Relaxed structures from a DFT study of Ga on As's site next to a vacancy of As in GaAs (F-43m)

They can include metastable forms and reference structures, such as a clean host or a free molecule. Learned potentials proposed many of the starting structures, and made any amorphous part.

A periodic cell (As126Ga129, net moment 1 μB), relaxed in r2SCAN:
255
Lattice="-11.3357 11.3357 11.3357 11.3357 -11.3357 11.3357 11.3357 11.3357 -11.3357" pbc="T T T"
Ga 11.34 8.506 -8.503
As 7.104 7.119 -7.084
As 9.924 9.93 -7.094
As 7.093 12.755 -7.079
Ga 11.339 5.67 -5.666
Ga 8.52 8.524 -5.663
Ga 14.171 8.494 -5.679
Ga 5.671 11.339 -5.668
Ga 5.712 5.73 -5.634
As 9.918 7.084 -4.253
As 12.74 9.904 -4.28
As 7.083 4.258 -4.234
As 4.246 7.106 -4.232
As 7.09 9.928 -4.248
As 4.253 12.752 -4.249
As 4.253 18.413 -4.246
Ga 5.658 2.832 -2.824
Ga 11.336 2.833 -2.835
Ga 2.824 5.7 -2.8
Ga 8.508 5.673 -2.823
Ga 14.173 5.657 -2.848
Ga 5.674 8.518 -2.824
Ga 11.336 8.499 -2.84
Ga 8.512 11.339 -2.831
Ga 5.674 14.171 -2.834
Ga 2.833 16.996 -2.83
As 7.084 1.413 -1.413
As 9.92 4.246 -1.416
As 15.59 4.247 -1.424
As 4.245 4.259 -1.411
As 1.402 7.116 -1.395
As 7.083 7.088 -1.413
As 12.75 7.063 -1.441
As 4.248 9.927 -1.41
As 9.922 9.916 -1.419
As 7.092 12.753 -1.414
As 4.254 15.581 -1.413
As 1.415 18.409 -1.413
Ga 17.001 0.005 -0.007
Ga 2.819 2.841 -0.004
Ga 8.502 2.831 0.002
Ga 14.173 2.834 -0.004
Ga 5.665 5.671 0.004
Ga 11.34 5.662 -0.003
Ga 17.001 5.664 0
Ga 2.829 8.518 0.014
Ga 8.504 8.504 0.001
Ga 14.18 8.466 -0.041
Ga 5.672 11.34 0.004
Ga 2.835 14.161 0.001
Ga -0.001 16.992 0
Ga 2.834 19.832 -0.004
As 12.752 -1.418 1.416
As 18.419 -1.41 1.41
As 4.246 1.416 1.409
As 9.92 1.413 1.416
As 15.587 1.418 1.419
As 7.081 4.246 1.414
As 12.758 4.248 1.415
As 1.395 4.271 1.408
As 4.246 7.089 1.418
As 9.912 7.07 1.409
As 15.588 7.079 1.412
As 12.753 9.847 1.37
As 1.408 9.927 1.428
As 7.087 9.922 1.416
As 4.253 12.752 1.425
As 1.416 15.578 1.417
Ga 17.005 -2.82 2.83
Ga 2.831 -0.001 2.828
Ga 8.501 -0.006 2.83
Ga 14.165 0.002 2.835
Ga 19.837 0.007 2.827
Ga -0.001 2.839 2.828
Ga 5.662 2.83 2.829
Ga 11.339 2.833 2.83
Ga 17.008 2.835 2.837
Ga 2.824 5.67 2.829
Ga 8.496 5.66 2.832
Ga 14.172 5.668 2.834
Ga -0.019 8.505 2.832
Ga 5.668 8.503 2.83
Ga 11.316 8.481 2.84
Ga 2.835 11.333 2.841
Ga 8.515 11.324 2.842
Ga -0.002 14.164 2.834
Ga 5.676 14.168 2.842
Ga -2.813 17.03 2.85
Ga 2.836 16.997 2.83
As 4.25 -1.416 4.245
As 9.919 -1.421 4.248
As 1.417 1.421 4.243
As 7.081 1.412 4.244
As 4.239 4.246 4.242
As 9.922 4.247 4.245
As -1.415 4.253 4.249
As 1.407 7.087 4.249
As 7.071 7.073 4.243
As -1.446 9.926 4.237
As 1.417 18.414 4.242
As 7.084 -4.244 4.252
As 15.585 -1.413 4.252
As 12.746 1.415 4.258
As 15.589 4.249 4.253
As 12.751 7.077 4.253
As 4.251 9.911 4.257
As 9.9 9.886 4.26
As -4.255 12.72 4.276
As 1.414 12.749 4.252
As 7.096 12.75 4.253
As -1.417 15.584 4.253
As 4.255 15.59 4.254
Ga 5.672 -5.661 5.676
Ga 11.339 -5.659 5.681
Ga 8.496 -2.825 5.672
Ga 14.166 -2.836 5.661
Ga 0.001 0.007 5.658
Ga 5.656 0.009 5.667
Ga 11.322 0 5.676
Ga -2.818 2.834 5.679
Ga 2.838 2.825 5.667
Ga 8.503 2.83 5.655
Ga 14.17 2.833 5.67
Ga -5.665 5.672 5.664
Ga 0.001 5.664 5.671
Ga 5.655 5.664 5.654
Ga 11.334 5.663 5.669
Ga -2.846 8.501 5.664
Ga 2.832 8.489 5.674
Ga 8.487 8.48 5.662
Ga 14.156 8.496 5.684
Ga -0.013 11.33 5.656
Ga 5.675 11.332 5.665
Ga -2.829 14.184 5.691
Ga 2.837 14.165 5.663
As 7.094 -7.083 7.081
As 12.76 -7.038 7.123
As 4.252 -4.237 7.094
As 9.912 -4.239 7.088
As 7.073 -1.408 7.085
As 12.744 -1.419 7.085
As -1.392 1.419 7.102
As 4.247 1.416 7.092
As 9.895 1.415 7.098
As 1.423 4.242 7.088
As 12.75 4.245 7.088
As -4.242 4.253 7.087
As 7.092 4.26 7.056
As -1.419 7.084 7.084
As 4.248 7.063 7.097
As 9.918 7.08 7.084
As -4.268 9.922 7.077
As 1.41 9.914 7.079
As 7.088 9.914 7.083
As 12.733 9.914 7.083
As -1.421 12.743 7.089
As 9.943 12.725 7.064
As 4.255 12.751 7.079
As 1.417 15.578 7.076
Ga 8.496 -5.655 8.507
Ga 5.662 -2.804 8.522
Ga 11.317 -2.821 8.512
Ga 2.808 -0.031 8.479
Ga 8.461 0.006 8.527
Ga 14.167 -0.001 8.5
Ga 0.044 2.825 8.535
Ga 11.329 2.829 8.501
Ga 5.69 2.86 8.478
Ga 2.84 5.63 8.527
Ga -2.818 5.659 8.512
Ga 8.5 5.664 8.491
Ga -5.668 8.497 8.506
Ga 0.003 8.491 8.503
Ga 5.666 8.501 8.494
Ga 11.338 8.494 8.502
Ga -2.846 11.326 8.503
Ga 2.832 11.337 8.491
Ga 8.51 11.343 8.49
Ga 5.675 14.169 8.495
As 12.745 -9.915 9.914
As 9.913 -7.079 9.914
As 7.069 -4.235 9.925
As 4.232 -1.378 9.936
As 9.893 -1.4 9.929
As 7.02 1.425 9.943
As 12.749 1.414 9.919
As -1.39 4.236 9.934
As 4.259 4.189 9.948
As 9.911 4.247 9.916
As -4.241 7.075 9.921
As 1.433 7.074 9.921
As 7.084 7.082 9.911
As -7.09 9.918 9.913
As -1.414 9.91 9.917
As 4.25 9.923 9.909
As 9.917 9.916 9.913
As 1.418 12.75 9.915
As 7.087 12.752 9.914
As 1.473 1.39 9.951
Ga 8.5 -8.499 11.33
Ga 11.298 -5.635 11.336
Ga 8.403 -2.743 11.347
Ga 0.018 -0.016 11.333
Ga 11.329 0.003 11.338
Ga -2.818 2.823 11.346
Ga 8.499 2.808 11.313
Ga 0.097 5.586 11.347
Ga -5.661 5.66 11.339
Ga 5.641 5.677 11.308
Ga -2.802 8.469 11.339
Ga 2.837 8.509 11.33
Ga 8.497 8.505 11.328
Ga -5.667 11.324 11.334
Ga 0 11.334 11.333
Ga 11.332 11.336 11.329
Ga 5.304 0.337 11.407
Ga 3.188 2.462 11.423
As 9.919 -9.915 12.747
As 9.86 -4.198 12.744
As 6.908 -1.26 12.704
As 1.6 4.097 12.701
As 7.105 4.28 12.717
As -1.362 7.034 12.747
As 4.257 7.098 12.746
As 9.923 7.09 12.743
As -9.919 9.918 12.745
As -4.235 9.9 12.745
As 7.086 -7.085 12.752
As -1.39 1.404 12.767
As 9.91 1.418 12.755
As -4.238 4.245 12.758
As -7.082 7.081 12.75
Ga 5.674 -2.82 14.146
Ga 8.464 -0.013 14.127
Ga 0.014 2.895 14.133
Ga 2.837 5.66 14.131
Ga 8.501 -5.662 14.167
Ga -2.829 5.677 14.171
Ga -5.667 8.502 14.166
Ga 0.006 8.493 14.17
Ga 2.639 -0.089 14.271
Ga 5.886 3.089 14.41
As 7.082 -4.245 15.574
As 4.242 -1.442 15.565
Ga 1.468 1.486 15.602
As -1.407 4.262 15.587
As 4.251 4.334 15.641
As 1.425 7.07 15.576
Ga 0.046 0.007 16.907
Ga 5.6 -0.006 17.02
Ga -2.811 2.823 17.009
Ga 2.794 2.891 16.999
As 4.224 1.446 18.424
Ga 2.819 -0.001 19.825
Ga -0.006 2.836 19.821

A periodic cell (As126Ga129, net moment 1 μB), relaxed in r2SCAN:
255
Lattice="-11.3357 11.3357 11.3357 11.3357 -11.3357 11.3357 11.3357 11.3357 -11.3357" pbc="T T T"
Ga 8.512 11.333 -8.502
As 9.933 9.909 -7.09
As 7.09 12.75 -7.086
Ga 5.663 5.675 -5.665
Ga 11.342 5.672 -5.67
Ga 8.504 8.504 -5.672
Ga 5.667 11.339 -5.664
Ga 16.97 5.688 -5.638
As 7.078 4.254 -4.25
As 9.921 7.087 -4.254
As 7.089 9.919 -4.255
As 12.758 4.26 -4.246
As 4.256 12.754 -4.243
As 4.246 18.419 -4.241
Ga 8.53 11.34 -2.868
Ga 5.661 2.837 -2.833
Ga 11.336 2.839 -2.84
Ga 17.036 2.866 -2.835
Ga 8.504 5.667 -2.839
Ga 14.171 5.679 -2.833
Ga 5.659 8.518 -2.831
Ga 11.342 8.5 -2.839
Ga 2.839 11.334 -2.819
Ga 5.681 14.179 -2.834
Ga 2.852 16.984 -2.809
As 7.142 12.763 -1.468
As 7.071 1.419 -1.41
As 12.749 1.424 -1.412
As 18.423 1.422 -1.42
As 4.239 4.255 -1.423
As 9.918 4.25 -1.418
As 15.588 4.256 -1.421
As 1.423 7.106 -1.41
As 7.077 7.081 -1.426
As 12.754 7.087 -1.413
As 9.921 9.916 -1.425
As 4.281 9.951 -1.401
As 1.467 12.758 -1.366
As 4.264 15.557 -1.381
As 1.422 18.411 -1.411
Ga 5.656 -0.002 0.003
Ga 11.332 -0.002 0.002
Ga 17.014 0.004 0.001
Ga 2.798 2.834 -0.035
Ga 8.499 2.831 -0.003
Ga 14.181 2.835 -0.002
Ga 5.66 5.67 -0.001
Ga 11.346 5.657 -0.005
Ga 2.839 8.547 0.006
Ga 8.518 8.476 -0.017
Ga 0.015 11.334 0.005
Ga 5.659 11.484 -0.019
Ga 0.024 16.984 0.018
Ga 2.842 19.822 0.009
Ga 2.959 14.074 0.126
Ga 5.682 16.944 0.06
As 7.078 -1.415 1.418
As 12.76 -1.407 1.418
As 18.426 -1.417 1.417
As 4.228 1.424 1.395
As 9.917 1.419 1.417
As 15.595 1.419 1.417
As 7.079 4.248 1.412
As 12.759 4.246 1.418
As 1.41 4.255 1.406
As 4.245 7.095 1.412
As 9.926 7.068 1.416
As 7.04 9.906 1.359
As 1.433 9.951 1.447
As -1.409 12.754 1.423
As 1.452 15.557 1.431
As -1.408 18.419 1.412
As 4.262 18.406 1.429
As 7.084 15.527 1.525
Ga 4.527 12.775 1.694
Ga 8.714 11.107 2.583
Ga 5.677 -2.844 2.843
Ga 11.342 -2.82 2.837
Ga 17.003 -2.829 2.837
Ga 2.836 -0.002 2.823
Ga 8.499 -0.002 2.832
Ga 14.176 0.006 2.837
Ga 0.001 2.837 2.828
Ga 5.657 2.829 2.824
Ga 11.341 2.829 2.835
Ga 17.011 2.837 2.834
Ga 8.506 5.649 2.829
Ga -2.832 5.675 2.83
Ga 2.832 5.67 2.826
Ga 14.177 5.664 2.832
Ga 0.002 8.518 2.826
Ga 5.672 8.489 2.839
Ga 11.354 8.478 2.821
Ga -2.831 11.339 2.834
Ga 2.814 11.484 2.826
Ga 0 14.179 2.848
Ga 2.893 16.944 2.849
Ga -2.835 17.013 2.833
Ga 0.021 19.82 2.833
Ga 6.11 13.922 3.278
As 4.251 -1.415 4.245
As 1.423 1.419 4.237
As 7.081 1.418 4.248
As 4.245 4.248 4.246
As -1.417 4.254 4.245
As 1.408 7.081 4.244
As 7.078 7.061 4.244
As 4.193 9.906 4.207
As 1.449 18.393 4.245
As 12.738 -4.255 4.253
As 18.418 -4.247 4.251
As 9.918 -1.411 4.254
As 15.584 -1.416 4.254
As 12.756 1.418 4.255
As 9.923 4.244 4.256
As 15.59 4.251 4.254
As 12.759 7.077 4.262
As -1.422 9.919 4.256
As 9.93 9.903 4.277
As -4.253 12.75 4.256
As 1.365 12.763 4.308
As 4.358 15.527 4.251
As -1.424 15.598 4.254
Ga 8.109 14.117 5.276
Ga 2.832 14.211 5.633
Ga 2.83 -2.829 5.662
Ga 8.492 -2.836 5.659
Ga 14.16 -2.836 5.669
Ga 0.011 0.004 5.652
Ga 5.665 -0.002 5.666
Ga 11.337 0.001 5.673
Ga -2.835 2.841 5.664
Ga 2.83 2.831 5.666
Ga 8.508 2.825 5.675
Ga 14.176 2.831 5.674
Ga 5.662 5.649 5.673
Ga -5.669 5.677 5.667
Ga -0.006 5.667 5.671
Ga 11.341 5.656 5.678
Ga -2.839 8.504 5.671
Ga 2.817 8.476 5.685
Ga 8.487 8.462 5.654
Ga -5.669 11.333 5.679
Ga -0.035 11.34 5.697
Ga -2.838 14.176 5.668
Ga 5.416 11.108 5.881
As 9.737 12.828 6.904
As 7.083 15.581 7.037
As 4.239 -4.219 7.101
As 9.914 -4.244 7.081
As 15.58 -4.247 7.087
As 1.415 -1.412 7.08
As 7.087 -1.411 7.084
As 12.755 -1.412 7.089
As -1.397 1.424 7.061
As 4.251 1.419 7.084
As 9.934 1.42 7.101
As 7.089 4.244 7.09
As 12.764 4.245 7.099
As -4.249 4.262 7.078
As 1.416 4.25 7.085
As -1.42 7.087 7.088
As 4.249 7.068 7.092
As 9.922 7.082 7.089
As -4.257 9.909 7.099
As 1.408 9.916 7.088
As 7.11 9.903 7.097
As 12.73 9.935 7.079
As -1.442 12.759 7.105
As 4.226 12.796 7.107
Ga 8.496 -5.68 8.472
Ga 14.154 -5.661 8.501
Ga 5.67 -2.82 8.509
Ga 11.334 -2.829 8.501
Ga 2.835 -0.002 8.499
Ga 8.506 0.001 8.504
Ga -0.007 2.839 8.502
Ga 5.668 2.829 8.508
Ga 11.368 2.823 8.535
Ga -2.837 5.672 8.509
Ga 2.829 5.657 8.512
Ga 8.511 5.656 8.508
Ga -5.67 8.484 8.524
Ga -0.006 8.5 8.509
Ga 5.654 8.478 8.521
Ga 11.341 8.503 8.508
Ga -2.851 11.339 8.513
Ga 2.816 11.323 8.519
Ga 8.523 11.389 8.471
As 9.91 -7.082 9.901
As 7.086 -4.255 9.905
As 4.252 -1.407 9.926
As 9.922 -1.412 9.922
As 1.421 1.424 9.915
As 7.088 1.418 9.923
As 4.251 4.246 9.926
As 9.933 4.245 9.93
As -1.413 4.26 9.924
As 1.421 7.087 9.92
As 7.095 7.077 9.925
As -7.094 9.916 9.92
As -1.423 9.924 9.918
As 4.255 9.92 9.925
As 9.912 9.935 9.896
As -4.258 7.057 9.952
Ga 8.506 -8.496 11.332
Ga 5.673 -5.664 11.33
Ga 11.334 -5.661 11.321
Ga 2.84 -2.835 11.335
Ga 8.503 -2.836 11.327
Ga 0.016 -0.013 11.318
Ga 5.67 0.006 11.343
Ga 2.832 2.835 11.348
Ga 8.508 2.831 11.343
Ga -2.87 2.875 11.335
Ga 0 5.679 11.338
Ga 5.665 5.664 11.344
Ga -2.84 8.507 11.332
Ga 2.833 8.501 11.342
Ga 8.511 8.511 11.33
As 9.921 -9.919 12.747
As 9.92 -4.247 12.747
As -1.396 1.461 12.729
As -1.401 7.117 12.742
As -9.918 9.916 12.744
As 7.088 -7.081 12.75
As 4.255 -4.25 12.753
As 1.423 -1.416 12.757
As 7.087 -1.416 12.751
As 4.251 1.419 12.762
As 1.412 4.256 12.755
As 7.087 4.251 12.757
As 4.251 7.086 12.757
Ga -2.805 5.687 14.137
Ga 5.67 -2.829 14.169
Ga 2.835 0.004 14.181
Ga 5.668 2.837 14.178
Ga -0.002 2.866 14.203
Ga 2.828 5.672 14.175
As 7.084 -4.247 15.585
As 4.251 -1.417 15.593
As 1.413 1.422 15.59
As -1.466 4.245 15.586
As 4.248 4.255 15.59
As -4.249 7.071 15.589
Ga 2.828 -2.825 17.013
Ga -0.032 0.053 17.025
Ga 2.83 2.84 17.008
Ga -0.031 5.655 16.999
As 4.245 1.417 18.424
As 1.398 4.253 18.413
Ga -0.099 2.827 19.739
Ga 2.82 0.002 19.839
As 1.359 1.43 21.198
Ga 0.001 0.002 22.658

A periodic cell (As126Ga129, net moment 1 μB), relaxed in HSE06:
255
Lattice="-11.3671 11.3671 11.3671 11.3671 -11.3671 11.3671 11.3671 11.3671 -11.3671" pbc="T T T"
As 12.784 7.104 -7.105
As 9.944 9.943 -7.108
Ga 8.524 8.52 -5.688
Ga 14.201 8.53 -5.686
Ga 11.359 11.365 -5.684
Ga 8.515 14.212 -5.685
As 7.11 4.263 -4.258
As 12.789 4.264 -4.257
As 4.275 7.111 -4.27
As 9.947 7.1 -4.265
As 7.105 9.944 -4.27
As 12.784 9.947 -4.261
As 7.09 15.64 -4.27
Ga 5.673 14.205 -2.859
Ga 5.72 2.839 -2.812
Ga 11.369 2.845 -2.831
Ga 2.862 5.712 -2.827
Ga 8.531 5.682 -2.839
Ga 14.216 5.675 -2.832
Ga 5.691 8.528 -2.839
Ga 11.369 8.516 -2.843
Ga 2.846 11.37 -2.844
Ga 8.526 11.361 -2.846
Ga 2.847 17.045 -2.848
As 7.13 1.414 -1.401
As 12.795 1.421 -1.418
As 15.655 4.247 -1.429
As 4.272 4.266 -1.418
As 9.953 4.273 -1.407
As 1.423 7.121 -1.414
As 7.108 7.103 -1.418
As 12.794 7.107 -1.411
As 4.264 9.947 -1.421
As 9.944 9.934 -1.429
As 1.421 12.786 -1.423
As 7.084 12.781 -1.446
As 4.265 15.624 -1.427
As 1.434 18.435 -1.402
Ga 8.543 2.838 0.011
Ga 14.224 2.84 0
Ga 19.872 2.786 -0.033
Ga 2.863 2.854 0.019
Ga 0.013 5.711 0.021
Ga 5.689 5.686 0.007
Ga 11.369 5.701 0.022
Ga 17.046 5.683 0.005
Ga 2.847 8.537 0.01
Ga 8.529 8.521 0.007
Ga 0 11.372 0.005
Ga 5.69 11.363 0
Ga 11.352 11.358 -0.003
Ga 2.84 14.21 -0.005
Ga 8.496 14.206 -0.036
Ga -0.002 17.034 0.009
Ga 5.677 17.053 -0.006
Ga 2.841 19.881 0
As 7.105 -1.42 1.419
As 4.268 1.414 1.426
As 9.961 1.419 1.427
As 15.689 1.407 1.362
As 21.311 1.416 1.417
As 18.48 4.247 1.396
As 1.417 4.263 1.426
As 7.11 4.257 1.419
As 12.799 4.266 1.421
As 4.259 7.102 1.421
As 7.1 9.938 1.426
As 1.421 9.951 1.427
As -1.424 12.787 1.425
As 4.257 12.781 1.415
As 9.885 12.775 1.365
As 1.421 15.619 1.429
As 4.262 18.469 1.425
As 1.42 21.309 1.416
As 9.954 7.132 1.453
Ga 5.674 -2.831 2.836
Ga 2.831 0 2.84
Ga 8.528 0.003 2.838
Ga 14.246 0 2.805
Ga 19.888 -0.006 2.837
Ga -0.01 2.839 2.843
Ga 5.688 2.843 2.844
Ga 11.38 2.844 2.843
Ga 17.051 2.84 2.827
Ga 2.843 5.685 2.847
Ga 8.532 5.678 2.837
Ga 5.683 8.514 2.843
Ga 8.562 11.324 2.841
Ga -2.847 11.371 2.849
Ga -0.002 14.203 2.849
Ga 5.665 14.221 2.821
Ga 2.836 17.052 2.841
Ga -0.004 19.889 2.836
Ga 14.201 5.699 2.85
Ga 0.003 8.53 2.85
Ga 11.35 8.584 2.906
Ga 2.844 11.367 2.853
As 12.811 1.414 4.24
As 7.085 7.068 4.25
As 7.08 12.743 4.235
As 7.098 -4.246 4.26
As 4.256 -1.416 4.263
As 9.953 -1.417 4.257
As 15.637 -1.425 4.25
As 1.412 1.419 4.262
As 7.107 1.419 4.263
As 18.469 1.421 4.256
As -1.426 4.264 4.262
As 4.255 4.252 4.263
As 9.953 4.261 4.262
As 15.629 4.266 4.252
As 1.421 7.104 4.266
As 12.776 7.119 4.275
As -1.423 9.947 4.267
As 4.267 9.942 4.264
As -4.269 12.787 4.268
As 1.422 12.786 4.271
As -1.423 15.629 4.261
As 4.258 15.63 4.266
As 9.939 9.998 4.373
Ga 8.491 8.498 5.65
Ga 5.663 -5.656 5.671
Ga 11.362 -5.67 5.689
Ga 8.52 -2.822 5.677
Ga 14.211 -2.843 5.675
Ga 5.678 0.005 5.684
Ga 11.379 0.005 5.672
Ga 17.051 -0.003 5.676
Ga 2.835 2.835 5.685
Ga 8.529 2.843 5.681
Ga 14.207 2.844 5.671
Ga 0.001 5.679 5.685
Ga 5.675 5.667 5.686
Ga 11.358 5.693 5.693
Ga 17.029 5.702 5.682
Ga -2.84 8.516 5.682
Ga 2.848 8.521 5.688
Ga 14.145 8.584 5.701
Ga 5.684 11.334 5.718
Ga -5.68 11.358 5.698
Ga 0.001 11.365 5.692
Ga -2.844 14.206 5.684
Ga 2.841 14.206 5.694
Ga -0.002 17.046 5.683
Ga 10.904 11.594 6.146
As 7.091 -7.085 7.13
As 4.256 -4.253 7.115
As 9.954 -4.238 7.096
As 7.1 -1.414 7.109
As 12.794 -1.417 7.098
As -1.426 1.424 7.102
As 4.259 1.42 7.108
As 9.95 1.419 7.101
As 15.624 1.419 7.09
As 1.422 4.262 7.106
As 7.105 4.256 7.106
As 12.788 4.261 7.097
As -1.418 7.1 7.103
As 4.275 7.107 7.105
As 9.943 7.116 7.107
As 15.597 7.132 7.097
As -4.255 9.934 7.107
As 1.424 9.943 7.107
As 7.147 9.945 7.102
As 12.677 9.999 7.112
As -1.418 12.791 7.11
As 4.266 12.783 7.107
As -7.048 12.775 7.166
Ga 8.915 11.395 8.135
Ga 8.541 -5.642 8.509
Ga 5.678 -2.829 8.535
Ga 11.374 -2.822 8.53
Ga 2.835 0.003 8.531
Ga 8.52 0.009 8.531
Ga 0 2.839 8.527
Ga 5.682 2.841 8.529
Ga 11.37 2.843 8.522
Ga -2.845 5.682 8.52
Ga 2.85 5.685 8.525
Ga 8.535 5.684 8.516
Ga -5.691 8.521 8.522
Ga 0.005 8.52 8.526
Ga 5.711 8.534 8.521
Ga -2.837 11.361 8.524
Ga 2.846 11.361 8.53
Ga 5.717 14.153 8.546
Ga 11.401 8.499 8.56
Ga 11.641 -8.276 8.754
As 7.29 12.708 9.761
As 7.101 -4.26 9.95
As -1.426 4.263 9.941
As 4.261 4.259 9.948
As 9.945 4.256 9.945
As -4.265 7.103 9.943
As 1.427 7.102 9.946
As 7.108 7.096 9.942
As -1.414 9.944 9.945
As 4.282 9.944 9.938
As 9.949 9.945 9.904
As 9.921 -7.085 9.96
As 4.251 -1.414 9.961
As 9.942 -1.414 9.951
As 1.415 1.42 9.953
As 7.089 1.418 9.962
As -7.109 9.938 9.951
As -9.919 12.743 9.971
Ga 8.53 8.534 11.34
Ga 5.785 11.375 11.266
Ga 2.824 -2.822 11.393
Ga 8.515 -2.829 11.373
Ga 5.652 0.011 11.399
Ga 2.836 2.847 11.378
Ga 8.522 2.841 11.368
Ga 0.008 5.671 11.366
Ga 5.685 5.679 11.366
Ga -2.844 8.528 11.36
Ga 2.858 8.519 11.366
Ga 11.333 11.334 11.367
Ga -5.683 11.363 11.361
Ga 0.008 11.364 11.367
As 4.258 -4.253 12.793
As 9.936 -4.253 12.795
As 1.403 -1.39 12.825
As 7.09 -1.414 12.8
As 4.217 1.424 12.834
As 1.392 4.235 12.799
As -4.266 4.266 12.779
As 7.103 4.259 12.79
As -1.413 7.111 12.776
As 4.256 7.084 12.794
As 9.946 7.107 12.775
As 1.433 9.942 12.781
As 7.113 9.944 12.769
Ga 8.516 -5.692 14.202
Ga 5.658 -2.821 14.227
Ga 0.013 2.691 14.174
Ga 5.673 2.847 14.215
Ga 2.837 5.64 14.214
Ga -2.856 5.712 14.189
Ga 8.526 5.685 14.201
Ga 0.009 8.524 14.206
Ga 5.685 8.519 14.193
Ga 2.729 0.094 14.321
As 7.095 -4.26 15.624
As 4.226 -1.39 15.647
As -1.371 4.278 15.564
As 1.427 7.094 15.624
As 7.105 7.103 15.624
As 4.252 4.236 15.659
Ga 1.114 1.409 15.936
Ga -3.071 3.091 16.777
Ga 2.877 2.691 17.038
Ga 5.684 5.671 17.043
As 1.487 4.278 18.422
Ga 2.842 -0.043 19.856
